Simulation summary

CBrN [Pmmn], -1.6% biaxial strain in the (010) plane by HSE06+D3 → volume 24 A^3/atom
TaVIr10 [Imm2] by r2SCAN → volume 14 A^3/atom